Compound; Symmetry; System; Method; Remark; Surface energy [J m⁻²]
BaMgAu; P4/nmm; (101) surface, 11.9 Å film; DFT (PBEsol); -; 0.70
tetragonal RbCaCl3(101) surface; P4/mbm; 6.5 Å thick film; DFT-LDA; doubtful: it includes the strain energy of another functional's geometry; 0.35
tetragonal SrRuIrSi2(100) surface; I-4m2; 8.3 Å thick film; DFT (r2SCAN); -; 1.87
Nb7Ru; I4/mmm; (100) surface, 11.4 Å film; PET-OMat-S (machine-learned potential); -; 2.19